Simulation summary

* orthorhombic B$_{6}$TiV$_{2}$ (Cmmm): phonons alone in r2SCAN, at 300 K mean free path of electrons at 300 K in r2SCAN 8.5 nm
* Sn3SbAs2 (I4/mmm): r2SCAN+rVV10 density 6.88 g/cm³, energy above competing phases 33 meV/atom, cohesive energy 3.26 eV/atom, states at Fermi level 0.33 per eV per atom